Simulation summary

Formula  Symmetry  Case  Functional  Remark  Result
MgNi2Ga  -  (110) film, thickness ~8 Å, Al replacing the outermost Ga atoms  PBEsol  doubtful  average DOS within approximately ±0.2 eV of the Fermi level 0.481 states/eV per atom
V3Mo(001) surface  No. 63  8.6 Å slab  r²SCAN+D3(BJ)  -  average DOS within approximately ±0.2 eV of the Fermi level 1.143 states/eV per atom
Ca2PtAu  P21/m  (100) surface, 10.8 Å film  PBEsol  doubtful  average DOS within approximately ±0.2 eV of the Fermi level 0.361 states/eV per atom
Ru (elemental ruthenium)  No. 225  (110) slab, 16.0 Å slab  LDA  -  average DOS within approximately ±0.2 eV of the Fermi level 1.172 states/eV per atom
Mg3Ga  -  (111) film, thickness ~12 Å, Sn replacing the outermost Ga atoms  HSE06  -  average DOS within approximately ±0.2 eV of the Fermi level 0.381 states/eV per atom
Ti4AuAsN2  P-6m2  (11-20) surface, 7.7 Å film  r²SCAN+D3(BJ)-ATM  -  average DOS within approximately ±0.2 eV of the Fermi level 0.507 states/eV per atom
Y5Ru4Ga(101) surface  No. 123  13.3 Å slab  GAM  doubtful  average DOS within approximately ±0.2 eV of the Fermi level 0.750 states/eV per atom
Co3Pt5(110) surface  No. 123  9.5 Å slab  HSEsol  doubtful: the cells may be in different spin or electronic states, so their differences needn't come from the stated change  average DOS within approximately ±0.2 eV of the Fermi level 0.278 states/eV per atom; spin polarization near E_F -15.42 %; largest atomic spin magnetic moment 2.547 μB
MgPdAu6  Fmmm  (110) surface, 7.0 Å film  HSE06  -  average DOS within approximately ±0.2 eV of the Fermi level 0.301 states/eV per atom
Sr2PtIn6  No. 164  -  PBEsol  -  average DOS within approximately ±0.2 eV of the Fermi level 0.549 states/eV per atom; Hill shear modulus 17.22 GPa; Young's modulus (Voigt–Reuss–Hill average) 46.66 GPa; elastic stiffness c11 77.70 GPa; elastic stiffness c12 32.01 GPa; elastic stiffness c13 49.45 GPa
W4AlSe8(001) surface  No. 216  10.1 Å slab  PBEsol  -  average DOS within approximately ±0.2 eV of the Fermi level 0.367 states/eV per atom
ScHfIr2(110) surface  No. 123  8.8 Å slab  optB88-vdW  doubtful  average DOS within approximately ±0.2 eV of the Fermi level 0.628 states/eV per atom
ZrPd4Al3  R-3m  (10-10) surface, 5.0 Å film  PBEsol  -  average DOS within approximately ±0.2 eV of the Fermi level 0.443 states/eV per atom
Pd2Ni(010) surface  No. 71  9.2 Å slab  r²SCAN+rVV10  -  average DOS within approximately ±0.2 eV of the Fermi level 1.069 states/eV per atom; spin polarization near E_F -67.51 %; largest atomic spin magnetic moment 1.163 μB
NbW3Mo2  Imma  (110) surface, 6.1 Å film  HSE06  -  average DOS within approximately ±0.2 eV of the Fermi level 0.646 states/eV per atom
Hf5Ru6Sn(001) surface  No. 71  6.8 Å slab  r²SCAN+SOC  -  average DOS within approximately ±0.2 eV of the Fermi level 0.688 states/eV per atom
Fe2MnGeN  No. 140  -  LDA  not the ground state  average DOS within approximately ±0.2 eV of the Fermi level 0.816 states/eV per atom; spin polarization near E_F 25.81 %; largest atomic spin magnetic moment 1.728 μB
Cu2NiAsS4  I-42m  (100) surface, 10.4 Å film  PBEsol  -  average DOS within approximately ±0.2 eV of the Fermi level 0.479 states/eV per atom
Y4CuIn(010) surface  No. 11  7.0 Å slab  HSE06  -  average DOS within approximately ±0.2 eV of the Fermi level 0.787 states/eV per atom
CoPt2Cu  -  (110) film, thickness ~8 Å, Al replacing the outermost Co atoms  vdW-DF2  -  average DOS within approximately ±0.2 eV of the Fermi level 0.848 states/eV per atom; spin polarization near E_F -37.98 %; largest atomic spin magnetic moment 1.788 μB
La8Al2Ge(100) surface  No. 12  8.8 Å slab  HSEsol  -  average DOS within approximately ±0.2 eV of the Fermi level 0.785 states/eV per atom
Ta4Ir(100) surface  No. 87  10.7 Å slab  vdW-DF2  -  average DOS within approximately ±0.2 eV of the Fermi level 0.952 states/eV per atom
Mg8In3  C2/m  (110) surface, 8.1 Å film  HSE06  -  average DOS within approximately ±0.2 eV of the Fermi level 0.382 states/eV per atom
AgZn2Ga  No. 123  -  PBEsol  -  average DOS within approximately ±0.2 eV of the Fermi level 0.268 states/eV per atom; elastic stiffness c11 86.86 GPa; elastic stiffness c12 96.60 GPa; elastic stiffness c13 80.20 GPa; elastic stiffness c33 159.2 GPa; elastic stiffness c44 55.38 GPa